{"formula": "anatase-phase TiO2 in which 2 Y and 1 Mo replace Ti atoms in a cell of 16 formula units", "case": "lowest arrangement found, stress-free, space group P1, the ideal anatase cell's axes a ≤ b, single domain at 0 K and fixed strain", "xc": "r2SCAN+rVV10 with PBEsol's Born charges and ε∞", "remark": "this method missed its lab check; the cell is polar, so this may be a frozen ferroelectric's response", "large-signal εr (E ∥ b, ±1 MV/cm)": 47.0, "induced dipole moment per unit volume along b at 1 MV/cm (dielectrically stiffer sense) [μC cm⁻²]": 3.97, "stored energy density ∫E dP from 0 to 1 MV/cm along b, on the stiffer side of the P–E curve [J/cm³]": 1.97, "b-axis polarization induced by a 1 MV/cm field of the softer polarity [μC cm⁻²]": 4.18, "stored energy density at 1 MV/cm along the b axis for the softer field polarity [J/cm³]": 2.12}
{"formula": "α-Al2O3", "sg": "R-3c", "case": "Y on Al's site", "xc": "DD-RSH-CAM", "remark": "this charge state isn't settled", "nearest-neighbour distance dNN of Y (neighbour: O), charge +2 [Å]": 2.00, "distance of the Y atom from the lattice site, charge +2 [Å]": 0.51}
{"formula": "clean Ge(100)-p(2×2) surface with asymmetric dimers", "case": "C atom (bonded to 3 H and Si; one of 3 alike) of intact adsorbed SiHMe3, coverage 0.78 per nm²", "xc": "r2SCAN+rVV10", "carbon–hydrogen bond length [Å]": 1.09, "carbon–silicon bond length [Å]": 1.85, "vertical position with respect to the top non-H surface atom prior to adsorption [Å]": 2.0}
{"formula": "Sb on Se's site in free-standing monolayer GaSe", "xc": "HSE", "remark": "a lower bound, as the guest's own compounds aren't counted; not checked against measurements", "ΔHf(q = 0), Ga-rich, Sb referenced to its elemental solid [eV]": 0.96, "ΔHf(q = 0), Se-rich, Sb referenced to its elemental solid [eV]": 2.38}